Computed values

HSE06 with spin–orbit coupling gives the In0.5625Ga0.4375As/AlAs0.4375Sb0.5625 heterojunction on InP(110) a barrier height for electrons going from the first layer to the second layer of 0.833 eV, a barrier height for holes going from the first layer to the second layer of -0.042 eV, a calculated Eg(first layer) of 0.608 eV and a calculated Eg(second layer) of 1.399 eV.
HSE06 with spin–orbit coupling predicts that the AlSb/Al0.8125Ga0.1875Sb heterojunction on GaSb(001) has a barrier height for electrons going from the first layer to the second layer of 0.003 eV, a barrier height for holes going from the first layer to the second layer of -0.087 eV, a calculated Eg(first layer) of 1.456 eV and a calculated Eg(second layer) of 1.371 eV.